We ran r2SCAN meta-GGA on Mn2CoSn in Imm2 and found that its E_f is -0.03 eV/atom.
We ran r2SCAN meta-GGA on Ti3ON in No. 161 and found that its E_f is -1.95 eV/atom.
We ran r2SCAN meta-GGA on gurimite (V2Ba3O8) and found that its E_f is -3.15 eV/atom.
When Ni4CaAs2 in No. 136 is calculated with r2SCAN meta-GGA, the E_f is -0.53 eV/atom.
When SnCo (P6/mmm) is measured, the formation enthalpy is -7 kcal/mol, or -0.152 eV/atom (298 K). We ran DFT (PBEsol) on SnCo in No. 198 and found that its E_f is 0.00 eV/atom.
We ran r²SCAN+rVV10 on ordered Mg0.2Zn0.8Te in No. 156 and found that its E_f is -0.61 eV/atom.
When Ti3GeN2 in No. 194 is calculated with r2SCAN meta-GGA, the E_f is -1.50 eV/atom.
We ran r²SCAN+rVV10 on GaNaTe2 in No. 140 and found that its E_f is -0.71 eV/atom.
We ran r²SCANh on VTi2O4 in No. 43 and found that its E_f is -2.99 eV/atom.
When BiGeSe in No. 12 is calculated with r²SCAN+rVV10, the E_f is -0.08 eV/atom.
We ran r2SCAN meta-GGA on Mn4Co11Ge5 in R-3m and found that its E_f is -0.23 eV/atom.
When cubic Na3PS4 is calculated with r²SCAN+rVV10, the E_f is -1.05 eV/atom.